Calculated properties

Calculations on hexagonal Nb3S4 (P63/m, No. 176) (spin-orbit: if heavy) with DFT (r2SCAN) yield a logarithmic mean energy of the phonons that couple in r2SCAN, with any correction for spin-orbit coupling of 18.9 meV, a London penetration depth without defects in r2SCAN, with any correction for spin-orbit coupling of 157 nm, a coherence length without defects in r2SCAN, with any correction for spin-orbit coupling of 18 nm, a spread of the superconducting gap over the Fermi surface in r2SCAN, with any correction for spin-orbit coupling of 59 % and a product of λ and the phonons' mean square energy in r2SCAN, with any correction for spin-orbit coupling of 446 meV².

With DFT (r2SCAN), we obtain for tetragonal Nb4CoGe (P4/mcc, No. 124) (spin-orbit: if heavy) a logarithmic mean energy of the phonons that couple in r2SCAN, with any correction for spin-orbit coupling of 17.9 meV, a London penetration depth without defects in r2SCAN, with any correction for spin-orbit coupling of 111 nm, a coherence length without defects in r2SCAN, with any correction for spin-orbit coupling of 46 nm, a spread of the superconducting gap over the Fermi surface in r2SCAN, with any correction for spin-orbit coupling of 37 %, a product of λ and the phonons' mean square energy in r2SCAN, with any correction for spin-orbit coupling of 244 meV² and a thermodynamic critical field at 0 K of 50 mT.